Zr2ON2 [P1]; r²SCAN; electron effective mass at 6° from [110] 0.64 m₀; effective mass of electrons at an angle of 10° to the normal of the ab plane 0.74 m₀; electron effective mass at 11° from [1−10] 0.82 m₀
Rb2U3O8(IO3)4 [P-1]; r2SCAN shifted to the HSE06 gap+SOC; optical absorption edge at 1 μm⁻¹ (direct transitions only) 3.70 eV; calculated onset–gap separation (E_onset − E_gap) 0.09 eV; optical absorption edge at 10 μm⁻¹ (direct transitions only) 4.34 eV; absorption coefficient at 589 nm from direct transitions 0.00 per μm; ideal solar cell efficiency η (thickness L = 0.5 μm, direct absorption) 0.5 %
tetragonal Hf2TiCu2Zn5 [P4/mbm]; r²SCAN; Zn 3d electron count per atom (filled states) 9.9; EF-referenced center of mass of the occupied Zn 3d partial DOS -7.46 eV
Ba3Zn2In2Sn4 [P-3m1]; r²SCAN; total DOS at the Fermi energy calculated with SOC 0.09 per eV per atom